First-principles data

formula & functional & remark & activation energy relative to the separately adsorbed reactants [eV] \\
\hline
the reaction HCOOH* + O* → HCOO* + OH* on Ru(10-15) & rev-vdW-DF2 & this method missed its lab check; the barrier may be too low, as DFT didn't follow the whole path & 0.40 \\
reaction Mo(CH2CHCH2)Cp(CO)2* + O* → MoCp(CO)2* + CH2CH(CH2)O* on Mo(321) & r2SCAN+rVV10//rev-vdW-DF2 & the same calculation in rev-vdW-DF2 missed its lab check; the barrier may be far too high, as the path may not begin at the reactant's lowest pose; only an estimate, as no saddle converged & 3.30 \\